First-principles data

With rev-vdW-DF2, we obtain for neutral antisite S on the Se sublattice (SSe) (site 2 of 6) in Mo3NbS2Se6 (Cm, no. 8) (24-atom cell, from the pure elements) an energy of formation of -0.54 eV.
With rVV10, we obtain for a neutral Ca vacancy in CaMg2Cu4 (I4/mmm) (28-atom cell, from the pure elements) (remark: doubtful: it includes the strain energy of another functional's geometry) an energy of formation of 2.58 eV.
Calculations on neutral H in an interstitial position (H_i) in AgPt7 (Fm-3m, no. 225) (32-atom cell, Pt-rich) with DFT (PBEsol) yield an energy of formation of 0.32 eV.
Calculations on a neutral native Ni interstitial (Ni_i) in NiZrSi (Pnma, no. 62) (24-atom cell, from the pure elements) with AM05 (remark: doubtful: it includes the strain energy of another functional's geometry) yield an energy of formation of 1.96 eV.
Calculations on a neutral missing Cu atom (VCu) (9-fold site) in AlCu3La3 (P21/m, no. 11) (28-atom cell, from the pure elements) with MACE-MPA-0 (machine-learned potential) yield an energy of formation of 0.80 eV.
Calculations on a neutral missing O atom (VO) (next to 1 P) in stillwellite-type strontium borophosphate (24-atom cell, from the pure elements) with hybrid DFT (HSE06) yield an energy of formation of 4.48 eV.
With DFT (r2SCAN), we obtain for neutral antisite Mo on the vanadium sublattice (Mo_V) (next to 8 Mo and 6 V) in PdMo2V3 (P4/mmm, no. 123) (24-atom cell, from the pure elements) an energy of formation of 0.31 eV.
Calculations on a neutral Ga-on-As antisite (site 1 of 6) in In6GaPAs6 (R3m) (42-atom cell, from the pure elements) with DFT (LDA) (remark: doubtful: it includes the strain energy of another functional's geometry) yield an energy of formation of 1.72 eV.
With DFT (r2SCAN), we obtain for a neutral missing Co atom (VCo) in CoAuO2 (R-3m, no. 166) (28-atom cell, from the pure elements) an energy of formation of 4.31 eV.
With DFT (LDA), we obtain for a neutral native Pb interstitial (Pb_i) in Sn2Pb3S4Se (Imm2, no. 44) (30-atom cell, from the pure elements) (remark: doubtful: it includes the strain energy of another functional's geometry) an energy of formation of 1.02 eV.
Calculations on a neutral missing Ga atom (VGa) in GaCoFeSi (F-43m, no. 216) (32-atom cell, from the pure elements) with MACE-MPA-0 (machine-learned potential) yield an energy of formation of 1.06 eV.
With BEEF-vdW, we obtain for neutral antisite P on the Se sublattice (PSe) (site 1 of 2) in La6AsP2Se3 (C2/m, no. 12) (36-atom cell, from the pure elements) (remark: doubtful: it includes the strain energy of another functional's geometry) an energy of formation of 0.77 eV.
Calculations on a neutral Sc vacancy (site 2 of 4) in Sc7GaN8 (C2/m) (32-atom cell, from the pure elements) with hybrid DFT (HSE06) (remark: doubtful: it includes the strain energy of another functional's geometry) yield an energy of formation of 11.25 eV.
With DFT (PBEsol), we obtain for neutral antisite Li on the Cd sublattice (LiCd) in CdLiRb2F6 (Fm-3m, no. 225) (40-atom cell, from the pure elements) an energy of formation of 1.73 eV.
Calculations on a neutral missing Rh atom (VRh) in InRh4NbMg2 (P4/mmm, no. 123) (32-atom cell, from the pure elements) with r²SCAN+SOC (remark: doubtful: it includes the strain energy of another functional's geometry) yield an energy of formation of 2.04 eV.
Calculations on a neutral missing Pb atom (VPb) (next to 3 Se and 3 Te) in Pb4SSeTe2 (R-3m, no. 166) (32-atom cell, from the pure elements) with optB88-vdW (remark: doubtful: it includes the strain energy of another functional's geometry) yield an energy of formation of 2.33 eV.
With DFT (PBEsol), we obtain for a neutral missing Pt atom (VPt) (5-fold site) in Pt3RuLa2As4 (P-4m2, no. 115) (30-atom cell, from the pure elements) an energy of formation of 1.40 eV.
With DFT (r2SCAN), we obtain for a neutral missing Sn atom (VSn) in SnHfS2 (R-3m, no. 166) (36-atom cell, from the pure elements) (remark: doubtful: it includes the strain energy of another functional's geometry) an energy of formation of -0.17 eV.
Calculations on a neutral missing Y atom (VY) (site 2 of 2) in Sn5InY8 (I-4, no. 82) (28-atom cell, from the pure elements) with DFT (r2SCAN) yield an energy of formation of 3.05 eV.
With DFT (LDA), we obtain for a neutral Li interstitial in K2ZnO2 (Ibam) (30-atom cell, from the pure elements) (remark: doubtful: it includes the strain energy of another functional's geometry) an energy of formation of 0.93 eV.
Calculations on a neutral missing S atom (VS) (next to 1 Ca and 5 Sr) in ordered Sr0.8Ca0.2S (I4/mmm, no. 139) (30-atom cell, from the pure elements) with DFT (r2SCAN) yield an energy of formation of 5.40 eV.
Calculations on a neutral missing Mg atom (VMg) in ZrHf3Mg3 (P63/m, no. 176) (28-atom cell, from the pure elements) with PET-OMat-S (machine-learned potential) yield an energy of formation of 1.55 eV.
With optB88-vdW, we obtain for a neutral missing Ni atom (VNi) in NiMo3 (Pm-3n, no. 223) (32-atom cell, Mo-rich) (remark: doubtful: it includes the strain energy of another functional's geometry) an energy of formation of 2.67 eV.
Calculations on a neutral missing Se atom (VSe) (site 8 of 8) in ordered Cd0.625Zn0.375Se (Cm, no. 8) (32-atom cell, from the pure elements) with DFT (LDA) (remark: doubtful: it includes the strain energy of another functional's geometry) yield an energy of formation of 3.06 eV.